{"formula": "CeZnSbO", "sg": "P4/nmm", "case": "(100) surface plane, 8.2-Å-thick slab", "xc": "GGA-PBEsol", "magnetic moment per atom [Bohr magnetons per atom]": 0.25}
{"formula": "intermetallic Mo3Ru3Co", "sg": "R3m", "case": "(11-20) surface plane, 5.4-Å-thick slab", "xc": "GGA-PBEsol", "magnetic moment per atom [Bohr magnetons per atom]": 0.11}